DFT results

Task: estimate the scalar-relativistic r²SCAN result for an isolated neutral Te–Xe atom pair (spin-polarized (unrestricted), lowest state found).
Answer: net number of unpaired electrons at 1.8 Å 0.00, net number of unpaired electrons at 2 Å 0.00, net number of unpaired electrons at 2.2 Å 0.00, net number of unpaired electrons at 2.4 Å 0.00, net number of unpaired electrons at 2.6 Å 0.00 and net number of unpaired electrons at 2.8 Å 0.00